Simulation summary

* AuAlO2 [R-3m], started as R-3m: r²SCAN (remark: doubtful: it includes the strain energy of another functional's geometry) energy of formation -2.13 eV per atom